Computed values

Task: estimate the transition-state theory on r2SCAN+rVV10 result for the reaction [CH3O]* + Mo(CO)6 → [CH3O]Mo(CO)5* + CO at a full inhibitor layer of trimethoxy(phenyl)silane (bound by SiPh(OMe)3 → SiC8H11O2* + CH3O*; 1.1 per nm²) on bare TiN(100) (1.78 nm² cell, gas at 10 Pa) (remark: not checked against measurements; an unconfirmed saddle; with estimated vibrations).
Answer: log10 of the surface reaction rate constant relative to the adsorbed state, k in s⁻¹, T = 250 °C -2.4

Task: estimate the optB88-vdW//r2SCAN+rVV10 result for (cyclopentadienyl)trimethoxohafnium adsorbed on a full inhibitor layer of acetylacetone (enol) (bound by Hacac + OH* → C5H7O2* + H2O; 3.3 per nm²) on amorphous HfO2 with 6.7 OH/nm² (1.19 nm² of surface per supercell) (remark: not checked against measurements; one patch of a glass that a learned potential made).
Answer: adsorption energy for molecular (undissociated) adsorption, negative if favourable -0.91 eV

Task: estimate the r2SCAN+rVV10 result for the reaction TaCl5 → TaCl4* + Cl* at a full inhibitor layer of butanethiol (bound by BuSH → C4H9S* + ½ H2; 5.7 per nm²) on Ru(0001) (clean surface) (1.57 nm² of surface per supercell) (remark: not checked against measurements; the inhibitors move aside, over an unknown barrier).
Answer: reaction energy to the adsorbed products, relative to the separated reactants 0.83 eV

Task: estimate the rev-vdW-DF2//r2SCAN+rVV10 result for an inhibitor layer of pinacolborane (bound by HBpin → BC6H12O2* + ½ H2) on W(110) (clean surface) (1.48 nm² of surface per supercell) (remark: r2SCAN+rVV10 missed its lab check on layers' densities and losses).
Answer: reaction energy per newly adsorbed molecule as the surface density rises from 0 to 0.7 molecules/nm² -1.23 eV

Task: estimate the transition-state theory on rev-vdW-DF2//r2SCAN+rVV10 result for the reaction O-H* + HfCl4 → O-HfCl3* + HCl at a full inhibitor layer of (dimethylamino)dimethyl(octyl)silane (bound by SiMe2(nOct)(NMe2) + H* → SiC10H23* + C2H7N; 2.8 per nm²) on amorphous SiO2 with 4.1 OH/nm² (10 Pa gas pressure, 1.45 nm² cell) (remark: not checked against measurements; one patch of a glass that a learned potential made; the slab has a lower form; with estimated vibrations).
Answer: Arrhenius activation energy of the surface reaction starting from the adsorbed state at 250 °C 2.37 eV, log10 of the surface reaction rate constant relative to the adsorbed state, k in s⁻¹, T = 250 °C -11.3, log k_b (base 10, backward reaction, s⁻¹) at 250 °C 12.1 and log10 of the fraction of impinging molecules that react at 250 °C -23.4

Task: estimate the r2SCAN+rVV10 result for the reaction [C4H9S]* + AlEt3 → Et* + [C4H9S]AlEt2 (AlEt3 = triethylaluminium) at a full inhibitor layer of butanethiol (bound by BuSH → C4H9S* + ½ H2; 6.1 per nm²) on bare Cu(111) (1.48 nm² cell) (remark: not checked against measurements; a surface atom is drawn up, over an unknown barrier).
Answer: reaction energy to the adsorbed products, relative to the separated reactants 1.57 eV and ΔE, separated reactants → separated products 2.18 eV